Calculated properties

formula; space group; case; theory; remark; result; observed
CdZn3Se3Te; Pmm2; -1.2% uniaxial strain along [010]; HISS+SOC; -; "theoretical minimum direct energy gap 1.906 eV; strain energy 0.839 meV/atom; uniaxial tensile stress (negative in compression) -0.883 GPa"; -
SnRaCl3F3; P1, triclinic; -; r2SCAN+SOC; -; average electron effective mass 0.61 m₀; -
Ga3Ba2Si; P6/mmm, hexagonal; ε_biax = -3% in the (11-20) plane; HSE06; -; atomic volume 26.7 Å^3/atom; -
HgZnSeS; Cc; +1.2% uniaxial strain along [010]; DSH; -; theoretical E_gap 1.47 eV; -
GaMn2C MAX phase; P63/mmc, hexagonal; -; PET-OMat-S (machine-learned potential); -; "second-order elastic constant C44 98.02 GPa; νH 0.258; polycrystalline P-wave velocity 6.223 km s⁻¹; shear sound speed (polycrystalline) 3.555 km s⁻¹; Debye temperature from elastic constants 526.4 K"; -
NaBiHf2O6; Imm2; -1% uniaxial strain along [001]; LDA; -; theoretical minimum direct energy gap 3.404 eV; -
ordered BeMg0.5Hg0.5Se2; I-4, tetragonal; lattice parameters set to Be2CdHgSe4 values; HSE06; -; theoretical E_gap 2.53 eV; -
HfZrAs2S2; Imm2; -; r2SCAN; -; lowest optical-branch frequency at the BZ center (negative for an imaginary mode) 91.81 1/cm; -
zirconium tungstate (ZrW2O8); C2/m, monoclinic; -; rVV10; -; lowest optical-branch frequency at the BZ center (negative for an imaginary mode) 27.66 1/cm; -
AuNa2KSe2; Pnnm, orthorhombic; -; SevenNet-l3i5 (machine-learned potential); -; lowest optical-branch frequency at the BZ center (negative for an imaginary mode) 31.87 1/cm; -
KO8; F222, orthorhombic; -; LDA; -; formation enthalpy -0.63 eV/atom; -
Au5RhCr2; I4/mmm, tetragonal; -; PET-OMat-S (machine-learned potential); -; bulk elastic modulus 123 GPa; -
CsNbO3; P4mm; -; TASK; doubtful; average electron effective mass 0.54 m₀; -
GeSi2C3; P3m1, trigonal; -; r2SCAN; without LO-TO splitting; highest phonon wavenumber at q = 0 (without LO–TO splitting) 924 1/cm; -
ordered Ba0.5Ca0.5MoN; P-4m2, tetragonal; -; PBEsol; -; theoretical E_gap 0.00 eV; -
Tl3AsSe3; R3m; at 0.5 GPa; r2SCAN; -; lowest optical-branch frequency at the BZ center (negative for an imaginary mode) 18.82 1/cm; -
cinnabar (mercury(II) sulfide); P3221, trigonal; +3% biaxial strain in (0001), no Poisson relaxation; rev-vdW-DF2; -; "strain energy 4.863 meV/atom; average of the two in-plane principal stresses (tension taken as positive) 0.963 GPa"; -
Ca4Te3O; Pm-3m, cubic; -; SOGGA; -; "directionally averaged hole effective mass (harmonic mean) 0.472 m₀; G_VRH 28.73 GPa; Young's modulus (Voigt–Reuss–Hill average) 71.14 GPa; max. Γ phonon freq. (computed cell) 234.8 1/cm; νH 0.238; polycrystalline P-wave velocity 4.466 km s⁻¹"; -
Mn3LiS4F2; P-3m1, trigonal; +1% axial strain in the [11-20] direction; rVV10; -; "electronic density of states near the Fermi level (within about 0.2 eV) 0.386 states/eV per atom; spin polarisation in the vicinity of the Fermi level 64.74 %; maximum spin magnetic moment on a single atom 3.994 μ_B; strain energy 0.343 meV/atom; uniaxial tensile stress (negative in compression) 0.721 GPa"; -
CdCaGe; P4/nmm, tetragonal; -; LDA; -; electronic density of states near the Fermi level (within about 0.4 eV) 0.254 states/eV per atom; -
Sn4Au2Pd; R-3m, rhombohedral; +3% uniaxial deformation along [0001], cell otherwise fixed; r2SCAN; -; "mean NN distance 2.794 Å; minimum first-shell distance around Pd 2.809 Å; maximum distance from Pd to its first-shell neighbors 2.822 Å"; -
B4 magnesium selenide; -; +2.25% uniaxial deformation along [1-100], cell otherwise fixed; HSE06; -; theoretical E_gap 3.49 eV; unstrained MgSe (zinc blende, F-43m): band gap 4.05 eV (300 K)
Ti2SrKO6; P4/mmm, tetragonal; -; WC; -; electronic density of states near the Fermi level (within about 0.2 eV) 0.440 states/eV per atom; -
monoclinic hafnium dioxide; P21/c, monoclinic; +3% uniaxial deformation along [001], cell otherwise fixed; OFR2; -; "strain energy 8.890 meV/atom; uniaxial tensile stress (negative in compression) 8.976 GPa"; -
CuSrLiF6; P312, trigonal; +0.75% axial strain in the [1-100] direction; PBEsol; -; atomic volume 13.1 Å^3/atom; -
B3N2P; I-4m2, tetragonal; +4.5% axial strain in the [100] direction; PET-OMat-S (machine-learned potential); -; "strain energy 21.65 meV/atom; uniaxial tensile stress (negative in compression) 19.30 GPa"; -
GeMoO4; I41md; -; HSE06; doubtful; theoretical E_gap 0.54 eV; -
Ta5HfC6; P-3m1, trigonal; -; r2SCAN; -; "phonon resistivity ρph perpendicular to c at T = 300 K 24.68 uOhm cm; 300 K lattice-scattering resistivity along c 29.49 uOhm cm; λe-ph 0.828; electronic mean free path at T = 300 K 3.973 nm"; -
elemental gallium (Ga); Cmcm, orthorhombic; -; PBEsol; -; lowest optical-branch frequency at the BZ center (negative for an imaginary mode) 53.70 1/cm; -
InNbMg2; P4/mmm, tetragonal; -; r2SCAN; -; theoretical E_gap 0.00 eV; -
Ga2Al2S2Te3Se; P1; -; PBEsol; -; bulk elastic modulus 27 GPa; -
Mo2WS2Se4; Cm, monoclinic; -; MS0; doubtful: it includes the strain energy of another functional's geometry; formation enthalpy -0.66 eV/atom; -